Simulation summary

Compound & Symmetry & System & Theory & Thermopower magnitude at an electron density of 10¹⁸ cm⁻³ from the same model [μV/K] & Electron density-of-states effective mass (HSE06) [m_0] & μ$_h$ (best axis, full matrix elements) [cm²/(V s)] & Basal-plane hole mobility (tetragonal, trigonal or hexagonal crystal) [cm²/(V s)] & Hole mobility parallel to the c axis of a uniaxial crystal [cm²/(V s)] & μ(m*$_{DOS}$/m$_0$)^(3/2) for holes [cm²/(V s)] \\
\hline
tetragonal ZnGa$_2$SiSb$_4$ & No. 121 & carriers: both & PBEsol, with HSE06's band energies & 270 & 0.27 & 1400 & 1200 & 1400 & 210 \\